Calculated properties

At the DFT (r2SCAN) level, Al$_{2}$Au$_{3}$Cu$_{4}$ [P-1, #2] shows an average Bader volume per Cu atom of 12.5 Å3, an average Bader volume per Au atom of 21.0 Å3 and an average Bader volume per Al atom of 7.0 Å3.
According to DFT (r2SCAN), Al$_{4}$RhMn$_{3}$ [P2/m, #10] has an average Bader volume per Mn atom of 16.0 Å3, an average Bader volume per Rh atom of 23.8 Å3 and an average Bader volume per Al atom of 9.4 Å3.